## GaAl2Sb3 (I-4m2)
GGA-PBEsol results
calculated largest spacing between adjacent energy levels near the Fermi level: 0.697 eV
calculated HOMO-LUMO gap: 0.697 eV